{"compound": "NbZr2SnO8", "space_group": "Amm2", "method": "DFT-PBEsol", "formation energy [eV atom⁻¹]": -2.81}
{"compound": "Ta4C5", "space_group": "I4/m", "method": "SevenNet-l3i5 (machine-learned potential)", "formation energy [eV atom⁻¹]": -0.24}
{"compound": "La2AgPbSb4", "space_group": "P-4m2", "method": "DFT-PBE", "formation energy [eV atom⁻¹]": -0.64}
{"compound": "K2Sn2PSb", "space_group": "P3m1", "method": "PW91", "remark": "doubtful: it includes the strain energy of another functional's geometry", "formation energy [eV atom⁻¹]": -0.34}